An O atom (bonded to 2 In, 1 Ga and 1 Zn; 2.61 Å from the defect) at an O vacancy holding two H (charge 0; as two H on metals; the missing O was bonded to 2 Ga and 1 Zn; nearest metals Ga at 1.9 Å, Zn at 2.1 Å, Ga at 2.5 Å, Ga at 3.1 Å and Zn at 3.4 Å) in amorphous form of InGaZnO4 was studied in DFT (r2SCAN) (remark: such values missed their lab check; a learned potential made the glass), where its ¹⁷O quadrupolar coupling constant C_Q equals 2.09 MHz and its asymmetry η_Q of the quadrupole coupling tensor equals 0.07.